Simulation summary

BaMgGe (barium magnesium germanide) (P4/nmm) by Meep, on r²SCAN -> wire-grid polarizer extinction ratio at 365 nm 34.3 dB, 365 nm transmittance as a wire-grid polarizer 66 %
rhombohedral TiBaO3 (R3m) by r2SCAN -> ρ 5.94 g/cm^3, formation energy ΔEcp relative to the most competing phases -40 meV/atom, atomisation energy per atom 6.44 eV atom⁻¹; vs expt.: TiBaO3 (tetragonal, P4mm): density 6.06 g/cm³ (single crystal, 299 K)
BaMgPt2O6 (barium magnesium platinum oxide) (P6_3/mcm), (0001) face by r2SCAN (remark: may be polar) -> γ_surf 1.48 J m⁻²
Ga4Zr3O12 (P4/nbm) by r2SCAN -> ρ 5.29 g/cm^3, formation energy ΔEcp relative to the most competing phases 85 meV/atom, atomisation energy per atom 6.05 eV atom⁻¹
Pt2Ga2O7 (platinum gallium oxide) (C2/m) by r2SCAN -> ρ 7.27 g/cm^3, formation energy ΔEcp relative to the most competing phases 37 meV/atom, atomisation energy per atom 4.61 eV atom⁻¹
SiO2 (P212121), (010) surface by r2SCAN -> γ_surf 2.00 J m⁻²; vs expt.: SiO2 (amorphous): mean surface energy 0.259 J/m² (296 K, surface enthalpy, dried precipitated silica gel, heat of solution calorimetry)
Zr4C3 (C2/m), spin-orbit: if heavy by phonons alone in r²SCAN, at 300 K -> r2SCAN electron-phonon resistivity at 300 K, SOC-corrected where applicable 23.22 μΩ-cm, electron λ_mfp (300 K, r2SCAN, any SOC correction applied) 8.4 nm
GaSb (gallium antimonide) by HSEsol -> volume per atom 28.1 Å3/atom
Ga2AuIr8Ta9Si7 (I-4m2), (109) face by r2SCAN (remark: may be polar) -> γ_surf 2.28 J m⁻²
NbGe2 (P6222) by r2SCAN -> relative width of the superconducting gap distribution on the Fermi surface in r2SCAN, with any spin-orbit coupling correction 21 %, intrinsic London penetration depth from r²SCAN, with any correction for spin-orbit coupling 76 nm, clean-limit coherence length 39 nm, λ⟨ω²⟩ (r2SCAN, with any SOC correction) 346 meV², logarithmic moment ω_log of the Eliashberg spectral function at the r2SCAN level, after any spin-orbit correction 20.0 meV
AsTeSe2 (P1) by vdW-DF-cx -> enthalpy of formation 0.03 eV atom⁻¹
Cu4AlSi (copper aluminum silicide) (C2/m) by r2SCAN -> net magnetization 0.00 μ_B/atom
Mg8TiSn7N16 (magnesium titanium tin nitride) (P1) by r2SCAN -> total (electronic + ionic) dielectric constant 9.8
SbAsSe3 (R3m) by r²SCAN+rVV10 -> ρ 5.75 g/cm^3, formation energy ΔEcp relative to the most competing phases 41 meV/atom, atomisation energy per atom 2.96 eV atom⁻¹
LiIn2AsSe2 (I-4m2) by HSE06 -> calculated bandgap energy 1.42 eV
CsTaO3 (cesium tantalum oxide) (R-3), temperature: 300 by HSE06 -> κph at 300 K along the most thermally conductive direction, from the BTE at the HSE06 level 2.54 W/m·K, average lattice thermal conductivity without isotope scattering at 300 K from the Boltzmann transport equation using HSE06 1.90 W/m·K, 4ph share of the total scattering rate of heat-carrying phonons at 300 K (HSE06 phonon BTE) 11.4 %, κ-weighted median phonon MFP (HSE06, BTE, 300 K) 9.5 nm, κ_lat (a axis, 300 K, HSE06 BTE) 2.54 W/m·K, BTE-calculated LTC along the b axis at 300 K using HSE06 2.54 W/m·K